Computed values

| Compound | Space group | Case | Method | Remark | Ionization potential (IP) [eV] |
|---|---|---|---|---|---|
| (103) AgBS$_2$ surface | No. 122 | S termination above B, from the bulk band edges | HSE06 | - | 6.67 |
| double perovskite Sr2AlTaO6 | Fm-3m | (311) surface, ending in half a plane of Ta over SrO3, from the bulk band edges | HSE06 | - | 6.59 |
| bismuth orthoniobate (BiNbO$_4$) | No. 15 | (111) surface plane, O termination above O and BiO$_2$, from the bulk band edges | r2SCAN | - | 7.47 |
| (311) half-Heusler YAuSn surface | - | a half layer of Au termination above Sn, from the bulk band edges | r2SCAN | - | 4.02 |
| Ba3SrMo4O16 | P1 | (01-1) surface, ending in BaSr over 2 O, from the bulk band edges | r2SCAN | - | 6.15 |
| (101) MgZrNi$_2$Bi$_2$ surface | No. 122 | Ni termination above MgBi, from the bulk band edges | HSE06 | - | 3.89 |
| (011) CeB$_2$O$_4$Cl surface | No. 2 | O termination above BO, from the bulk band edges | HSE06 | - | 7.03 |
| (110) Ga$_4$Sb$_3$As surface | No. 215 | Ga$_2$SbAs termination above Ga$_2$Sb$_2$, from the bulk band edges | HSE06 | - | 4.81 |
| (010) BaVO$_2$(SeO$_3$)F surface | No. 61 | F termination above Ba, from the bulk band edges | r2SCAN | - | 6.29 |
| dicalcium manganate (Ca$_2$MnO$_4$) | No. 139 | (101) surface plane, a half layer of O termination above Ca, from the bulk band edges | HSE06 | - | 5.84 |
| Ca5(AsO4)3F | P-1 | (101) surface, ending in half a plane of O over Ca, half a plane of O and O, from the bulk band edges | r2SCAN | - | 6.78 |
| (101) Sr$_2$GaNbO$_6$ surface | No. 87 | a half layer of Ga termination above O, from the bulk band edges | r2SCAN | - | 5.14 |
| strontium gallate (SrGa$_2$O$_4$) | No. 14 | (001) surface plane, 3 O termination above O, from the bulk band edges | HSE06 | - | 7.49 |
| (110) BaNb$_8$O$_{14}$ surface | No. 55 | a half layer of Ba$_2$O$_2$ termination above Nb, from the bulk band edges | HSE06 | - | 3.95 |
| (10$\bar{2}$) monoclinic praseodymium scandium borate surface | - | a half layer of B$_4$O$_{12}$ termination above PrSc$_3$, from the bulk band edges | r2SCAN | 4f levels left out | 7.77 |
| AgCuS | Pnma | (110) surface, ending in Ag over Cu2S2, from the bulk band edges | HSE06 | - | 5.64 |
| (10$\bar{1}$1) Ba$_4$ZrO$_6$ surface | No. 167 | O termination above Zr, from the bulk band edges | r2SCAN | - | 5.14 |
| BaVOF4 | Fdd2 | (010) surface, ending in F over OF, from the bulk band edges | r2SCAN+U | - | 5.42 |
| (10$\bar{1}$1) TiNb$_3$O$_6$ surface | No. 148 | O termination above O and Nb, from the bulk band edges | HSE06 | - | 4.99 |
| AgMnSnS4 | Imma | (001) surface, ending in 2 S over 2 Sn, from the bulk band edges | HSE06 | - | 6.48 |
| (101) PbIn$_2$S$_4$ surface | No. 62 | S termination above InS, S and PbS, from the bulk band edges | r2SCAN | - | 6.58 |
| (100) gamma-dinickel orthosilicate surface | - | a half layer of Ni$_2$O$_4$ termination above Si, Ni$_2$O$_4$, Si, Ni$_2$O$_4$, Si, Ni$_2$O$_4$ and Si, from the bulk band edges | HSE06 | - | 8.13 |
| (201) Mg$_3$VO$_4$ surface | No. 65 | Mg$_3$VO$_4$ termination above Mg$_3$VO$_4$, from the bulk band edges | r2SCAN+U | - | 2.40 |
| sodium iron trifluoride (NaFeF$_3$) | No. 63 | (011) surface plane, F termination above F and F, from the bulk band edges | HSE06 | - | 6.08 |